DFT results

tetragonal titanium aluminide (TiAl) [No. 123], free-standing (110) nanofilm (thickness 1.83 nm), Miller indices of the four-atom cell, 13-layer slab, Al-terminated on both sides, 300 K, transport along [001] by RPBE on rescaled r²SCAN geometries (remark: not checked against measurements; functionals differ widely on its moments) -> ballistic conductance normalised to width 14.2 G₀/nm, ballistic conductance per unit area 0.594 ×10¹⁵ S/m², conductance per unit cross section relative to bulk in the ballistic limit 0.829, conductivity normalised by its bulk value at the same constant τ 0.731
reaction Rh(EtCp)(cod)* → Rh(EtCp)* + cod* on Rh(111) precovered with 5.7 NH per nm², 1.57 nm² cell, cod: 1,5-cyclooctadiene by rev-vdW-DF2 (remark: the barrier may be too high, as the path starts above the reactants' lowest state; DFT didn't follow the whole path) -> Rh-C bond length in the transition state (breaking bond) 2.15 angstrom, modulus of the imaginary harmonic frequency of the transition structure on a rigid slab 99 1/cm, net charge on the adsorbate at the saddle point (Bader partitioning) 0.17 e, ZPVE correction to the forward barrier height -0.08 eV
4H-silicon carbide, defect pair of a B-for-C substitution and a P-for-Si substitution (BC–PSi), 4H polytype, charge +1, spin 1/2, on the quasi-cubic site of C and the quasi-cubic site of Si, about C1 symmetry, nucleus: C with 4 Si at 1.89 to 1.91 Å, 3.07 Å from the atom with the most spin, mean of 2 alike by DD-PBE0 on HSE06 geometries -> ¹³C isotropic hyperfine parameter a_iso 12.6 MHz, ¹³C anisotropic hyperfine parameter b (A∥ = a + 2b) 11.0 MHz, spin density integrated over the atom's Voronoi cell 0.100 electrons
a bilayer of MoSiGeN4 (N-Ge-N-Mo-N-Si-N from the bottom) on WSi2N4 in AbBcBbA BcCaCcB stacking, sites lettered from the bottom, anions in capitals, strained to a common lattice by DFT (LDA) (remark: not checked against measurements) -> d_int (distance between the layers' facing atomic planes) 2.903 angstrom, out-of-plane potential difference (top minus bottom, in vacuum) 698.0 mV, rigid-layer shear mode frequency 16.4 1/cm, interlayer breathing mode of rigid layers 25.1 1/cm
a 3-layer stack of GaS in AbbA BccB CaaC stacking, sites lettered from the bottom, anions in capitals by rev-vdW-DF2 (remark: not checked against measurements; this method probably binds layers somewhat too strongly) -> interlayer binding energy per unit area per interface 15.86 meV/Å^2
TiC [Fm-3m], Os migration by the interstitial mechanism by DFT-r2SCAN -> Bader charge on Os at the saddle point 0.27 e, Os magnetic moment at the saddle point 0 μB, relaxation volume at the saddle point 27.7 Å3, minimum Os-C distance at the transition state 1.82 angstrom, minimum Os-Ti distance at the transition state 2.17 angstrom
hydroxylated α-Al2O3(0001), with 15.3 bridging OH per nm², band of the O-H stretch of OH bonded to two Al (the lower in wavenumber of 2 such; one mode per cell) at the reacting site before the step O-H* + Ru(EtCp)2 → O-Ru(EtCp)* + EtCpH, 1.4 nm² cell by DFT-PBEsol (remark: not checked against measurements; rough, from few k-points) -> IIR per cell (in-plane, x + y) 27 km/mol
reaction Ru(dmpd)2* → Ru(CH3C(CH)CHC(CH2)CH3)(dmpd)* + H* on Ru(10-15) precovered with 5.9 O per nm², 1.69 nm² cell, dmpd: 2,4-dimethylpentadienyl by harmonic transition-state theory on rev-vdW-DF2 (remark: this method missed its lab check on clean surfaces' barriers; the layer rearranges into a higher form than its reference, and a lower one may exist; the search may have missed a lower arrangement of the layer; may be too fast, as any rise to the separated fragments isn't counted) -> log₁₀ of the forward rate constant kf (s⁻¹) at 200 °C 9.7, log₁₀ of the forward rate constant kf (s⁻¹) at 300 °C 10.3, log₁₀ of the forward rate constant kf (s⁻¹) at 400 °C 10.7, log10(reaction probability per collision from the gas) at 300 °C, site blocking by the layer ignored 0.0
In-Ga-Zn oxide (amorphous, 1:3:2 metal atomic ratio), O atom (bonded to 1 In, 2 Ga and 1 Zn; 3.97 Å from the defect) at interstitial H (charge -1; as a hydroxyl; nearest metals Zn at 2.4 Å, Ga at 2.4 Å, In at 2.7 Å, Zn at 2.8 Å and Zn at 2.8 Å) by DFT-r2SCAN (remark: such values missed their lab check; a learned potential made the glass; metals trap two of the electrons, and in HSE06 such forms are almost never as stable as charge +1) -> ¹⁷O quadrupole coupling constant (C_Q) -2.05 MHz, electric-field-gradient (EFG) asymmetry η 0.39
the aqueous equilibrium [Zn(H2O)6]²⁺ + C7H3NO4²⁻ ⇌ [Zn(C7H3NO4)(H2O)3] + 3 H2O, ligand, in any protonation state: dipicolinate by PBE0-D3(BJ)/SMD//B3LYP-D4 with 12 explicit outer waters (remark: the same calculation in ωB97M-V/SMD missed its lab check; the method's mean absolute error on like measurements is 3.3 log units; a structure keeps a stray imaginary mode) -> log10 of the stability constant at 25 °C 13.6
In-Ga-Zn oxide (amorphous, 4:2:3 metal atomic ratio), O atom (bonded to 3 In and 1 Zn; 3.71 Å from the defect) at an O vacancy with one H 2.2 Å away (charge -1; as H on metal; the missing O was bonded to 1 In, 1 Ga and 2 Zn; the metals nearest to the vacant site are Zn at 1.4 Å, Ga at 1.5 Å, Zn at 2.0 Å, In at 2.4 Å and Zn at 3.4 Å) by LAK on r²SCAN geometries (remark: such values missed their lab check; a learned potential made the glass; it may ionize in a larger cell; metals trap two of the electrons, and in HSE06 such forms are almost never as stable as charge +1; the sign means little, as η is near 1) -> ¹⁷O quadrupole coupling constant (C_Q) -1.01 MHz
ferroelectric orthorhombic hafnium dioxide, defect pair of an Al-for-Hf substitution and a N-for-O substitution (AlHf–NO), charge +3, spin 1/2, on the O site with 3 Hf at a mean 2.10 Å, about C1 symmetry, nucleus: Al with 4 O at 1.79 to 1.89 Å, 1 N at 1.95 Å and 2 Hf at 2.89 to 2.91 Å, part of the defect, 1.95 Å from the atom with the most spin by DD-PBE0 on HSE06 geometries (remark: the electron may be partly the host's own) -> ²⁷Al quadrupolar coupling constant 13.0 MHz, spin density integrated over the atom's Voronoi cell 0.017 electrons